DFT results

Q: What does TASK give for an O vacancy with added F near the interface of nitrided SiO2 on the polar faces of 4H-SiC (0.9 Å from interface 1 on the nitrided amorphous SiO2 side, Si face (0001) of 4H-SiC) (remark: one site in one model; the same calculation in HSE06 missed its lab check)?
A: The E_t − E_v (+1/0), 4H-SiC is 2.11 eV and the E_t − E_v (0/-1), 4H-SiC is 2.26 eV.